amorphous In-Ga-Zn oxide (In:Ga:Zn = 2:2:1), In atom (bonded to 6 O at 2.05 to 2.60 Å), defect-free, quenched sample 3; LAK on r²SCAN geometries (remark: such values missed their lab check, which had only other elements; a learned potential made the glass); ¹¹⁵In quadrupolar coupling constant C_Q: -264 MHz
low-density amorphous structure of InGaZnO₄ at 5.53 grams per cubic centimetre, In atom (bonded to 6 O at 2.15 to 2.25 Å), quenched, defect-free, sample ID 2; HSE06 on r²SCAN geometries (remark: such values missed their lab check, which had only other elements; a learned potential made the glass; the sign means little, as η is near 1); ¹¹⁵In quadrupolar coupling constant C_Q: -133 MHz
a-In–Ga–Zn–O with cation ratio In:Ga:Zn = 2:3:1, In atom (bonded to 6 O; 3.47 Å from the defect) at an O vacancy holding one H (charge +1; as H on metal; the missing O was bonded to 2 In, 1 Ga and 1 Zn; nearest metals Ga at 1.8 Å, In at 2.1 Å, Zn at 2.5 Å, In at 2.5 Å and In at 3.6 Å); HSE06 on r²SCAN geometries (remark: such values missed their lab check, which had only other elements; a learned potential made the glass); ¹¹⁵In quadrupolar coupling constant C_Q: 97 MHz
a-In–Ga–Zn–O with cation ratio In:Ga:Zn = 2:1:1, In atom (bonded to 5 O at 2.03 to 2.22 Å), quenched, defect-free, sample ID 1; LAK on r²SCAN geometries (remark: such values missed their lab check, which had only other elements; a learned potential made the glass); ¹¹⁵In quadrupolar coupling constant C_Q: -200 MHz